Calculated properties

gas-phase dissociation Cu(NEtMe) → Cu + NEtMe / ωB97M-V//ωB97X-D3(BJ) (remark: not checked against measurements) / BDE(0 K): 1.90 eV
strontium–osmium neutral-atom pair in isolation, lowest electronic state found, relative to the separated-atom limit / scalar-relativistic r2SCAN (remark: not checked against measurements; lacks spin-orbit coupling, which matters here) / interaction energy ΔE_int at 1.1 Å: 139.6 eV / interaction energy ΔE_int at 1.2 Å: 86.60 eV / interaction energy ΔE_int at 1.3 Å: 53.52 eV / interaction energy ΔE_int at 1.4 Å: 32.58 eV / interaction energy ΔE_int at 1.5 Å: 19.33 eV / interaction energy ΔE_int at 1.6 Å: 11.06 eV